When the ligand-exchange pathway from Ga(CH3)3 + BCl3 to Ga(CH3)2Cl + BCl2CH3 in the gas phase is calculated with transition-state theory with Eckart tunneling on PW6B95-D3(BJ)//ωB97X-D3(BJ) (remark: not checked against measurements), the log₁₀[k∞(100 °C)/(cm³ molec⁻¹ s⁻¹)] is -18.2, the log₁₀[k∞(200 °C)/(cm³ molec⁻¹ s⁻¹)] is -17.4, the log₁₀[k∞(300 °C)/(cm³ molec⁻¹ s⁻¹)] is -16.9 and the log₁₀[k∞(400 °C)/(cm³ molec⁻¹ s⁻¹)] is -16.5.
When the oxidative addition reaction PtCl2(CO) + HCl → PtHCl3(CO) in the gas phase is calculated with transition-state theory with Eckart tunneling on PBE0-D3(BJ)//ωB97X-D3(BJ) (remark: the same calculation in ωB97M-V missed its lab check on rates; may be far slower at low pressure), the log₁₀[k∞(100 °C)/(cm³ molec⁻¹ s⁻¹)] is -14.6, the log₁₀[k∞(200 °C)/(cm³ molec⁻¹ s⁻¹)] is -14.3, the log₁₀[k∞(300 °C)/(cm³ molec⁻¹ s⁻¹)] is -14.1 and the log₁₀[k∞(400 °C)/(cm³ molec⁻¹ s⁻¹)] is -13.9.
When the ligand-exchange pathway from AlH(CH3)2 + Si2H6 to AlH2(CH3) + CH3SiH2SiH3 in the gas phase is calculated with transition-state theory with Eckart tunneling on ωB97M-V//ωB97X-D3(BJ) (remark: not checked against measurements), the log₁₀[k∞(100 °C)/(cm³ molec⁻¹ s⁻¹)] is -28.0, the log₁₀[k∞(200 °C)/(cm³ molec⁻¹ s⁻¹)] is -25.2, the log₁₀[k∞(300 °C)/(cm³ molec⁻¹ s⁻¹)] is -23.4 and the log₁₀[k∞(400 °C)/(cm³ molec⁻¹ s⁻¹)] is -22.0.
When the ligand-exchange pathway from CuCl + SiH(CH3)3 to CuH + SiCl(CH3)3 in the gas phase is calculated with transition-state theory with Eckart tunneling on ωB97M-V//ωB97X-D3(BJ) (remark: not checked against measurements; overstated, as the saddle lies below the reactants; the pair may be trapped as a complex), the log₁₀[k∞(100 °C)/(cm³ molec⁻¹ s⁻¹)] is -13.8, the log₁₀[k∞(200 °C)/(cm³ molec⁻¹ s⁻¹)] is -13.7, the log₁₀[k∞(300 °C)/(cm³ molec⁻¹ s⁻¹)] is -13.6 and the log₁₀[k∞(400 °C)/(cm³ molec⁻¹ s⁻¹)] is -13.6.
We ran transition-state theory with Eckart tunneling on PW6B95-D3(BJ)//ωB97X-D3(BJ) on the gas-phase reaction H2O + SiCl(OSiH3)3 → HCl + Si(OH)(OSiH3)3 (second reactant: a molecular model of a chloride; surface modeled: silica) (remark: not checked against measurements) and found that its log₁₀[k∞(100 °C)/(cm³ molec⁻¹ s⁻¹)] is -25.1, its log₁₀[k∞(200 °C)/(cm³ molec⁻¹ s⁻¹)] is -22.9, its log₁₀[k∞(300 °C)/(cm³ molec⁻¹ s⁻¹)] is -21.4 and its log₁₀[k∞(400 °C)/(cm³ molec⁻¹ s⁻¹)] is -20.3.
When the gas-phase reaction Ru(chd)(CO)2 + SiH3NHSiH3 → RuH(N(SiH3)2)(chd)(CO)2 (second reactant: a molecular model of an imide bridge; surface modeled: silicon nitride; chd: 1,3-cyclohexadiene) is calculated with transition-state theory with Eckart tunneling on ωB97M-V//ωB97X-D3(BJ) (remark: not checked against measurements; part of the path wasn't followed, so the barrier may be higher), the log₁₀[k∞(100 °C)/(cm³ molec⁻¹ s⁻¹)] is -24.0, the log₁₀[k∞(200 °C)/(cm³ molec⁻¹ s⁻¹)] is -22.5, the log₁₀[k∞(300 °C)/(cm³ molec⁻¹ s⁻¹)] is -21.3 and the log₁₀[k∞(400 °C)/(cm³ molec⁻¹ s⁻¹)] is -20.5.
We ran transition-state theory with Eckart tunneling on CCSD(T)//ωB97X-D3(BJ) on the gas-phase silylation SiF4 + SiH4 → SiH3SiF3 + HF (remark: not checked against measurements) and found that its log₁₀[k∞(100 °C)/(cm³ molec⁻¹ s⁻¹)] is -55.8, its log₁₀[k∞(200 °C)/(cm³ molec⁻¹ s⁻¹)] is -46.6, its log₁₀[k∞(300 °C)/(cm³ molec⁻¹ s⁻¹)] is -40.6 and its log₁₀[k∞(400 °C)/(cm³ molec⁻¹ s⁻¹)] is -36.3.
We ran transition-state theory with Eckart tunneling on PW6B95-D3(BJ)//ωB97X-D3(BJ) on the gas-phase protolysis TiF4 + CH3CH(CH3)OH → Ti(CH3CH(CH3)O)F3 + HF (remark: the same calculation in ωB97M-V missed its lab check on rates) and found that its log₁₀[k∞(100 °C)/(cm³ molec⁻¹ s⁻¹)] is -17.1, its log₁₀[k∞(200 °C)/(cm³ molec⁻¹ s⁻¹)] is -16.6, its log₁₀[k∞(300 °C)/(cm³ molec⁻¹ s⁻¹)] is -16.3 and its log₁₀[k∞(400 °C)/(cm³ molec⁻¹ s⁻¹)] is -16.0.